Calculated properties

crystal & space group & theory & crystal density [g/cm^3] & energy above the lowest-energy combination of other phases [meV/atom] & E$_{coh}$ [eV/atom] & observed \\
\hline
Ga$_2$Se$_3$ & P6$_1$, No. 169 & r2SCAN meta-GGA & 4.93 & -17 & 3.35 & Ga2Se3 (phase not stated): cohesive energy = 3.37 eV per atom (heats of formation) \\